[PET-OMat-S+D3(BJ) (machine-learned potential)] In2Ga5AlN8 (Cm), +1.5% biaxial strain in the (100) plane: energy relative to the unstrained cell = 5.899 meV/atom, mean in-plane stress, positive in tension = 4.984 GPa